## CuGe2P3 in Cc, #9
r2SCAN+D3(BJ)-ATM results
remark: doubtful: the gap is so narrow that the bands may be inverted
electron band mass: 0.19 m_0